{"compound": "GdY2Zn6Al6", "space_group": "Fmmm", "method": "DFT (PBEsol)", "net spin moment [μB per atom]": 0.47}
{"compound": "FeBiO3", "space_group": "Pm-3m", "method": "DFT (PBEsol)", "remark": "not the ground state", "net spin moment [μB per atom]": 0.00, "expt.": "FeBiO3 (perovskite): saturation moment per atom = 0.01 μB (in a saturating field, 5 K, weak ferromagnetism of canted antiferromagnet, epitaxial film, SQUID magnetometry)"}
{"compound": "NiPO4", "space_group": "I41md", "method": "OFR2", "net spin moment [μB per atom]": 0.17}
{"compound": "TiIrCoPt", "space_group": "F-43m", "method": "PBEsol+SOC", "net spin moment [μB per atom]": 0.33}
{"compound": "HfTi2VO8", "space_group": "C222", "system": "+0.8% biaxial strain in the (100) plane", "method": "DFT-LDA", "net spin moment [μB per atom]": 0.08}
{"compound": "Ba2LaIrO6", "space_group": "C2/m", "system": "+1% biaxial strain parallel to (001)", "method": "r2SCAN meta-GGA", "net spin moment [μB per atom]": 0.20}
{"compound": "CuCr5Se8", "space_group": "F-43m", "method": "r2SCAN meta-GGA", "net spin moment [μB per atom]": 1.07}
{"compound": "MnFe3Ni8", "space_group": "Fmmm", "system": "sheared by +4.5% between the [001] and [010] axes", "method": "HSE06 hybrid DFT", "net spin moment [μB per atom]": 1.60}